DFT results

- Ti2W7Sn (space group P4/mmm): DFT-r2SCAN magnetic moment 0.00 μ_B/atom
- AgThNb2O3N3 (space group R3): DFT-HSE06 magnetic moment 0.00 μ_B/atom
- CaGe2O5 (space group Pbam): r2SCANh magnetic moment 0.00 μ_B/atom
- Mg4Cu15Ag5CdZn15 (space group R-3m): DFT-r2SCAN magnetic moment 0.00 μ_B/atom
- FeB4 (space group P42/nmc): DFT-r2SCAN magnetic moment 0.00 μ_B/atom
- KCdBSe3 (space group Cc): r2SCAN+rVV10 magnetic moment 0.00 μ_B/atom
- Li11Ni5Ge4O17F3 (space group P-1): DFT-r2SCAN magnetic moment 0.00 μ_B/atom
- Ho3Ni2TaO9 (space group P21/c): r2SCAN+U (remark: 4f moments left out) magnetic moment 0.00 μ_B/atom